Calculated properties

1. Ga2Al5As2Sb5 [R3m], neutral As-on-Ga antisite (next to 4 Sb), 42-atom cell, from the pure elements: PET-OMat-S (machine-learned potential) E_form 1.38 eV
2. TaSb [P213]: PET-OMat-S (machine-learned potential) atomic volume 20.2 Å³/atom
3. Ga4Ag8Sr [P-1], Cu substitutional on Ag (10-fold site), 1 in 16: r²SCAN+D4 (remark: doubtful: it includes the strain energy of another functional's geometry) energy of substitution 0.12 eV
4. tetragonal strontium hafnium oxide, vanadium substitutional on Sr, 1 in 8: PBEsol+DMFT largest local d moment surviving at long times in the paramagnet 2.929 Bohr magnetons, max. instantaneous d moment 2.984 Bohr magnetons
5. Sn4GeSSe9 [Cm]: PET-MAD-S 1.6+D3(BJ) (machine-learned potential) isotropic shear modulus μ (Hill approximation) 17.26 GPa, VRH Young's modulus 44.80 GPa, VRH Poisson's ratio 0.298
6. Cu8Se [I4/mmm]: DFT-PBEsol formation energy from the elements 0.04 eV/atom
7. SnGeTe2(100) slab [Fdd2], 10.8 Å film: DFT-HSE06 electron affinity 4.31 eV
8. NiHfP(010) slab [Pnma], 7.3 Å film: DFT-r2SCAN average nearest-neighbour interatomic distance 2.374 Å, extent of the slab's atomic coordinates along the surface normal 5.671 Å, shortest interatomic distance 2.224 Å
9. Zn4Cd4S5Te3 [P3m1], Br substitutional on S (site 5 of 5), 1 in 15: DFT-r2SCAN (remark: doubtful) cell spin magnetic moment 0.333 Bohr magnetons, maximum atom-resolved spin moment 0.020 Bohr magnetons
10. Ti3HfC2 [P-3m1], neutral C monovacancy (next to 6 Ti), 36-atom cell, from the pure elements: DFT-HSE06 (remark: doubtful: it includes the strain energy of another functional's geometry) E_form 3.02 eV
11. VH4O2Cl2 [C2/m], Br substituting for Cl, 1 in 10: PBEsol+DMFT (remark: not the ground state) largest local d moment surviving at long times in the paramagnet 2.970 Bohr magnetons, max. instantaneous d moment 3.039 Bohr magnetons
12. In5As2Sb3(100) slab [C2/m], 11.9 Å film: DFT-PBEsol work function 4.34 eV
13. Cr2W, (001) surface slab, about 13 Å thick: r²SCAN+SOC (remark: doubtful) net magnetization 0.48 μ_B/atom
14. La8SiGe5 [I-4], As substitutional on Ge (site 2 of 2), 1 in 10: DFT-r2SCAN density of states within about 0.4 eV of the Fermi energy 0.572 states/eV per atom
15. RhNaRb2Cl6 [P-3m1]: DFT-r2SCAN (remark: doubtful) CBM effective mass 1.48 m_0
16. Cu3AsS4 [P-43m], Te substitutional on Cu, 1 in 12: DFT-PBEsol density of states within about 0.4 eV of the Fermi energy 0.418 states/eV per atom
17. Zr5Te6 [P-3m1], P substitutional on Te (site 3 of 3), 1 in 18: DFT-PBEsol energy of substitution -0.03 eV
18. InAlPSb [Pmc21], Ge substituting for Sb, 1 in 8: SCAN+rVV10 theoretical maximum gap around the Fermi energy 0.327 eV, theoretical HOMO-LUMO gap 0.000 eV
19. Hf3ZrC2Sn2 [P3m1]: vdW-DF2 (remark: doubtful: it includes the strain energy of another functional's geometry) formation energy from the elements -0.62 eV/atom
20. Sn2PdZr6 [P31m], In substitutional on Sn, 1 in 6: DFT-r2SCAN a-axis lattice constant 8.053 Å, c-axis lattice parameter 3.543 Å, ⟨d⟩ from the doped site to its 9 NNs 3.049 Å, volume change per atom 0.068 %
21. Al2CuRu [Fm-3m]: MACE-MPA-0 (machine-learned potential) wavenumber of the lowest-lying optical phonon at the Brillouin zone centre (negative if imaginary) 149.1 cm^-1
22. Ga4CaO7 [C2/c], Ru substitutional on Ga (site 2 of 2), 1 in 16: DFT (LDA) (remark: doubtful: it includes the strain energy of another functional's geometry) energy of substitution 5.61 eV
23. La2Y2Zn3Ga [R3m]: DFT-HSE06 bulk modulus B0 55 GPa
24. Al3PAs2 [C2]: DFT-r2SCAN a-axis lattice constant 12.54 Å, lattice parameter b 5.607 Å, c-axis lattice parameter 7.938 Å
25. HfTe [P4/nmm], two-dimensional crystal, 3 layers: r²SCAN+D3(BJ) density of states within about 0.2 eV of the Fermi energy 0.604 states/eV per atom
26. WPt2Ni [I4/mmm], (100) surface, 3.8 Å film: DFT-HSE06 (remark: doubtful: it includes the strain energy of another functional's geometry) specific surface energy 2.54 J/m^2
27. AlFe2Ge [Pm-3m], Pb substitutional on Ge (site 1 of 2), 1 in 8: DFT-PBEsol density of states within about 0.4 eV of the Fermi energy 0.918 states/eV per atom, degree of spin polarisation around EF -15.71 %, cell spin magnetic moment 2.178 Bohr magnetons, maximum atom-resolved spin moment 0.187 Bohr magnetons
28. Ag2Pd6B(111) slab [Fm-3m], 9.3 Å film: DFT-PBEsol density of states within about 0.2 eV of the Fermi energy 0.465 states/eV per atom
29. CsRhSe2 [R-3m]: PBEsol+DMFT largest local d moment surviving at long times in the paramagnet 0.000 Bohr magnetons, max. instantaneous d moment 1.173 Bohr magnetons
30. V2TaZrGe2 [P4mm], neutral Ta on the vanadium site, 24-atom cell: DFT-HSE06 density of states within about 0.4 eV of the Fermi energy 0.312 states/eV per atom
31. PtPdRb2O4 [Pm], neutral Rb monovacancy (next to 6 O and 3 Pt), 32-atom cell: r²SCAN-L (remark: doubtful: the average over energy may be far from the value at the Fermi level itself, and can even change the other way) density of states within about 0.4 eV of the Fermi energy 0.777 states/eV per atom
32. SnNb4Se8 [F-43m]: TM theoretical maximum gap around the Fermi energy 0.214 eV, theoretical HOMO-LUMO gap 0.000 eV